First-principles data

Crystal, Space group, System, Functional, Result
LiMg3Ag4 intermetallic, "Im-3m, No. 229", "neutral magnesium monovacancy (VMg), 32-atom cell, from the pure elements", PET-MAD-S 1.6 (machine-learned potential), E_form 1.57 eV
indium copper oxide In3Cu5O4, "P2, No. 3", "(100) facet, 4.5 Å film", DFT-PBE, specific surface energy 0.40 J/m²